## MnBeO$_{2}$ (#122)
r²SCAN results
remark: not the ground state
elastic stiffness coefficient c$_{44}$: 103.6 GPa
maximum local spin moment: 4.457 μB
isotropic Poisson ratio (VRH): 0.328
polycrystalline longitudinal elastic wave velocity v$_{l}$: 7.758 km/s
polycrystalline transverse sound velocity: 3.929 km/s
Debye temperature (elastic): 617.0 K